Calculated properties

At the DFT-r2SCAN level, trigonal Y₃PSb₂ (P3̄m1) shows a formation energy from the elements of -1.5 eV per atom.